First-principles data

## wurtzite AlN [P63mc], interstitial C, net spin 1 μB at charge +1 and 2 μB at charge 0
r2SCAN results
remark: the spin is unsure; this method missed its lab check
(+/0) CTL above the VBM: 2.22 eV
(+/0) CTL below the CBM: 2.68 eV

## a free-standing (101) film of 5 cation layers cut from tetragonal (P42/nmc) HfO2, indexed on a 3.6 × 3.6 × 5.2 Å cell, at -3% biaxial strain, bare
one-shot HSE06 on r²SCAN+rVV10 orbitals and geometries results
remark: not checked against measurements; the k-mesh can miss a band edge
mean electron affinity χ of the two faces, referenced to the bulk conduction band minimum: 1.98 eV

## adlayer of hfac on Ir(211), 1.82 nm² cell, hfac: hexafluoroacetylacetonate
RPBE//rev-vdW-DF2 results
remark: not checked against measurements
adlayer formation energy per adsorbate at 0.5 nm⁻², from H2O(g), CH4(g), HF(g) and H2(g): 10.65 eV
adlayer formation energy per adsorbate at 1.1 nm⁻², from H2O(g), CH4(g), HF(g) and H2(g): 10.67 eV
adlayer formation energy per adsorbate at 1.6 nm⁻², from H2O(g), CH4(g), HF(g) and H2(g): 10.92 eV
adlayer formation energy per adsorbate at 2.2 nm⁻², from H2O(g), CH4(g), HF(g) and H2(g): 11.17 eV
adlayer formation energy per adsorbate at 2.7 nm⁻², from H2O(g), CH4(g), HF(g) and H2(g): 11.61 eV

## gaseous IrCp(PH3), name: (cyclopentadienyl)(phosphine)iridium
r²SCAN-D4//ωB97X-D3(BJ) results
remark: not checked against measurements
VIE: 6.48 eV
first adiabatic ionization energy: 6.29 eV
electron affinity (vertical): 0.58 eV
adiabatic electron affinity: 0.93 eV
E(neutral) − E(anion) at the anion's equilibrium geometry: 1.08 eV

## surface-bound CHCHCHC on aluminum-terminated RuAl(100)
rev-vdW-DF2 results
shortest adsorbate-to-substrate C–Al bond distance: 1.94 Å
shortest adsorbate-to-substrate C–Ru bond distance: 2.28 Å
maximum C-C bond length within the adsorbate: 1.45 Å
length of the C–H bond in the adsorbed state: 1.10 Å

## gas-phase reaction BiH2(OMe) → BiH + MeOH
transition-state theory on r²SCAN-D4//PBE0-D3(BJ) results
remark: not checked against measurements; the products need a change of spin
log10 k_uni (s⁻¹) in the high-pressure limit at 200 °C: -2.4
log10 k_uni (s⁻¹) in the high-pressure limit at 300 °C: 0.4
log10 k_uni (s⁻¹) in the high-pressure limit at 400 °C: 2.4

## indium gallium zinc oxide (InGaZnO4) [P2/m, No. 10], Pt_i migration, with its cations ordered, path: the lowest for long-range travel along one line, charge +2
r2SCAN results
remark: not checked against measurements
migration energy barrier: 2.20 eV

## the gas-phase silylation Pt(MeCp)(CH3)3 + SiH4 → Pt(MeCp)(SiH3)(CH3)2 + CH4
r²SCAN-D4 on a saddle from the learned potential OrbMol-v2 results
remark: not checked against measurements; DFT didn't confirm this saddle
saddle-point electronic energy on the singlet PES relative to the reactant asymptote: 109.1 kJ/mol

## low quartz (silicon(IV) oxide), pair made of a P-for-Si substitution and a C-for-O substitution, charge 0, spin 1/2, about C1 symmetry, nucleus: P with 3 O at 1.57 to 1.58 Å and 1 C at 1.64 Å, part of the defect, 1.64 Å from the atom with the most spin
DD-PBE0 on HSE06 geometries results
integrated spin magnetization in the atom's Voronoi volume: 0.058 electrons

## bare (111) face of copper, bis(ethylcyclopentadienyl)ruthenium adsorbed on a full inhibitor layer of ethanethiol (bound by EtSH → C2H5S* + ½ H2; 6.1 per nm²), less one molecule per cell,, 1.48 nm² cell
r²SCAN+rVV10 results
remark: not checked against measurements
adsorption energy of the intact molecule, negative when bound: -0.79 eV

## HfZrO4 [P21], Si on O's site, an ordered alloy, on the 2a site with 2 Zr + 1 Hf + 1 O neighbours at a mean 2.21 Å, in the growth that favours it most, with chemical potentials relative to the elements of -0.02 eV for Si and -4.64 eV for O
r²SCAN with HSE06 band edges results
remark: not checked against measurements
energy of formation for net charge +3 with the electron chemical potential at the VBM: -5.09 eV
energy of formation for net charge +2 with the electron chemical potential at the VBM: -2.08 eV
energy of formation for net charge +1 with the electron chemical potential at the VBM: 1.73 eV
energy of formation for net charge 0 with the electron chemical potential at the VBM: 5.64 eV
energy of formation for net charge -1 with the electron chemical potential at the VBM: 10.32 eV
energy of formation for net charge -2 with the electron chemical potential at the VBM: 14.68 eV

## Ca-substituted polar orthorhombic HfO2 with Ca on 3.12% of cation sites and 1.56% of the O sites vacant to compensate it, (001) film at -3% biaxial strain, one quasi-random Hf31CaO63 cell, single domain, axis 1 the long one and 3 along the polarization as counted from fluorite
LDA results
remark: not checked against measurements
elastic stiffness constant C44: 95 GPa
elastic stiffness constant C55: 105 GPa
elastic stiffness constant C66: 150 GPa

## vapor-phase ligand metathesis of SiF4 with SiH3N(CH3)2 giving SiF3N(CH3)2 and SiH3F
transition-state theory with Eckart tunneling on r²SCAN-D4//ωB97X-D3(BJ) results
remark: not checked against measurements
common logarithm of the high-pressure limiting rate coefficient in cm³ molecule⁻¹ s⁻¹ at 100 °C: -20.6
common logarithm of the high-pressure limiting rate coefficient in cm³ molecule⁻¹ s⁻¹ at 200 °C: -19.5
common logarithm of the high-pressure limiting rate coefficient in cm³ molecule⁻¹ s⁻¹ at 300 °C: -18.7
common logarithm of the high-pressure limiting rate coefficient in cm³ molecule⁻¹ s⁻¹ at 400 °C: -18.2

## vacuum-separated ZrO2 (110) slab containing 5 cation planes and constructed from the tetragonal structure (space group P42/nmc), indexed on a 3.6 × 3.6 × 5.2 Å cell, bare, held to its symmetry
one-shot HSE06 on r²SCAN+rVV10 orbitals and geometries results
remark: not checked against measurements; keeps its phase only while its symmetry is held
surface formation energy (mean of both faces): 1.87 J/m²
energy with respect to the bulk monoclinic (P21/c) phase: 714.2 meV per cation

## conversion of adsorbed CCHCHCHCHC and adsorbed oxygen into adsorbed CCHCHCCHC and adsorbed OH on Ru(0001)
r²SCAN+rVV10//rev-vdW-DF2 results
remark: not checked against measurements
ΔE_rxn (species adsorbed separately): 0.51 eV

## gas-phase reaction TiCl3(OiPr) → TiHCl3 + Me2CO
ωB97M-V//PBE0-D3(BJ) results
remark: not checked against measurements; the saddle lies below the separated products; a structure keeps a stray imaginary mode
one-step activation enthalpy at 298 K: 195.4 kJ/mol
ΔG‡ (298 K, 1 bar), one step: 194 kJ/mol
ΔG‡ (500 K, 1 bar), one step: 194 kJ/mol
ΔG‡ (700 K, 1 bar), one step: 194 kJ/mol